Ce (Fm-3m): calculated and measured properties

Lattice constant a. Calculations give 4.567 Å with DFT (PBEsol). In the lab it is 4.82 Å (dense fcc (low-temperature), below 100 K).